First-principles data

When the neutral Ga vacancy in HfV2Ga4 (space group I4/mmm) (28-site supercell, all Δμ = 0 relative to the elemental phases) is calculated with r²SCAN, the formation energy E_f is 2.30 eV. We ran MS-PBEl on the neutral O vacancy (site 2 of 3) in KH3Cu2P2O8F2 (space group C2/m) (36-site supercell, all Δμ = 0 relative to the elemental phases) (remark: doubtful: it includes the strain energy of another functional's geometry) and found that its formation energy E_f is 3.59 eV. We ran GGA-PBEsol on a neutral Zn vacancy (site 2 of 4) in Zn4SSe3 (space group Cm) (32-atom cell, from the pure elements) and found that its formation energy E_f is 3.33 eV. When a neutral Ga-on-Al antisite (site 1 of 4) in Ga2Al4P3As3 (space group Pm) (24-atom cell, from the pure elements) is calculated with PET-OMat-S+D3(BJ) (machine-learned potential), the formation energy E_f is 0.31 eV. We ran r2SCAN+SOC on a neutral Te-on-Se antisite (site 2 of 3) in TaWSe3Te (space group Imm2) (24-atom cell, from the pure elements) (remark: doubtful: it includes the strain energy of another functional's geometry) and found that its formation energy E_f is 0.82 eV. We ran MACE-MPA-0 (machine-learned potential) on the neutral Cd vacancy (site 2 of 5) in Cd5ZnSTe5 (space group Pmm2) (24-site supercell, all Δμ = 0 relative to the elemental phases) and found that its formation energy E_f is 1.99 eV. When neutral antisite As on the Si sublattice (site 1 of 2) in Y8Si5As (space group I-4) (28-site supercell, all Δμ = 0 relative to the elemental phases) is calculated with GGA-PBEsol, the formation energy E_f is -1.33 eV. We ran HSE on the neutral N vacancy (next to 5 Ti and 1 V) in Ti3VC2N2 (space group Cm) (32-site supercell, all Δμ = 0 relative to the elemental phases) (remark: doubtful: it includes the strain energy of another functional's geometry) and found that its formation energy E_f is 2.07 eV. We ran PET-OMat-S (machine-learned potential) on a neutral Sb-on-In antisite in InGa2P2Sb (space group Cm) (36-atom cell, from the pure elements) and found that its formation energy E_f is 1.65 eV. We ran GGA-PBEsol on neutral O in an interstitial position in Ta2V3W (space group R-3m) (24-site supercell, all Δμ = 0 relative to the elemental phases) and found that its formation energy E_f is -2.19 eV. We ran r²SCAN on neutral antisite Ti on the Ta sublattice in Ti3TaWC5 (space group R3m) (40-site supercell, all Δμ = 0 relative to the elemental phases) and found that its formation energy E_f is -0.66 eV. We ran GGA-PBEsol on neutral antisite Cu on the Pd sublattice in NbPdCu4 (space group F-43m) (24-site supercell, all Δμ = 0 relative to the elemental phases) and found that its formation energy E_f is 1.20 eV. When a neutral Ag vacancy (site 1 of 2) in MgAg6Al (space group P-6m2) (24-atom cell, from the pure elements) is calculated with PET-OMat-S (machine-learned potential), the formation energy E_f is 0.72 eV. When the neutral S vacancy (site 5 of 8) in a sheet of HfNbSn2S8 (36-site supercell, all Δμ = 0 relative to the elemental phases) is calculated with PET-OMat-S (machine-learned potential), the formation energy E_f is 1.80 eV. We ran GGA-PBEsol on the neutral Ni vacancy (13-fold site) in PtNi3Si2 (space group P4mm) (24-site supercell, all Δμ = 0 relative to the elemental phases) and found that its formation energy E_f is 1.30 eV. When the neutral Hg vacancy (next to 1 Se and 3 Te) in Cd2Hg4Se3Te3 (space group Cm) (36-site supercell, all Δμ = 0 relative to the elemental phases) is calculated with rev-vdW-DF2, the formation energy E_f is 1.52 eV. We ran mBEEF on neutral C in an interstitial position in MgLaSn (space group P63/mmc) (36-site supercell, all Δμ = 0 relative to the elemental phases) (remark: doubtful: it includes the strain energy of another functional's geometry) and found that its formation energy E_f is 1.43 eV. We ran GGA-PBEsol on the neutral Sn vacancy (site 1 of 2) in MgZnSn3O8 (space group Cm) (26-site supercell, all Δμ = 0 relative to the elemental phases) and found that its formation energy E_f is 10.29 eV. We ran r2SCAN+SOC on neutral B in an interstitial position in TiMo2Al2 (space group P4/mbm) (30-site supercell, all Δμ = 0 relative to the elemental phases) and found that its formation energy E_f is 0.25 eV. We ran r2SCAN+D3(BJ) on the neutral N vacancy (site 6 of 8) in ordered In0.25Ga0.125Al0.625N (space group Cm) (32-site supercell, all Δμ = 0 relative to the elemental phases) (remark: doubtful: it includes the strain energy of another functional's geometry) and found that its formation energy E_f is 5.55 eV. We ran MACE-MPA-0 (machine-learned potential) on a neutral Si vacancy (site 2 of 3) in Mg3GeSi4N8 (space group C2) (32-atom cell, from the pure elements) and found that its formation energy E_f is 5.23 eV. When neutral antisite B on the P sublattice in BaIr2BP (space group I4mm) (25-site supercell, all Δμ = 0 relative to the elemental phases) is calculated with PET-MAD-S 1.6 (machine-learned potential), the formation energy E_f is 0.91 eV. We ran r²SCAN on neutral antisite Ta on the W sublattice (site 3 of 3) in ordered TaW1.5Mo0.5N3 (space group Cm) (36-site supercell, all Δμ = 0 relative to the elemental phases) and found that its formation energy E_f is -2.17 eV. When a neutral Sc-on-Ag antisite (site 2 of 3) in Sc6IrAg5 (space group C2/m) (36-atom cell, from the pure elements) is calculated with GGA-PBEsol, the formation energy E_f is 1.24 eV.